{"compound": "FrCsKLaI6", "space_group": "No. 216", "method": "r²SCAN+D3(BJ)", "ΔHf [eV atom⁻¹]": -1.96}